Computed values

r2SCAN gives SrRh₄Sb₁₂ (space group Im3̄, No. 204) an average QTAIM charge of Sr of 1.40 e, an average QTAIM charge of Rh of -0.61 e and an average QTAIM charge of Sb of 0.09 e.
r2SCAN+U+rVV10 gives RbCuBr3 (space group I4/mmm) an average QTAIM charge of Rb of 0.87 e, an average QTAIM charge of Cu of 0.70 e and an average QTAIM charge of Br of -0.52 e.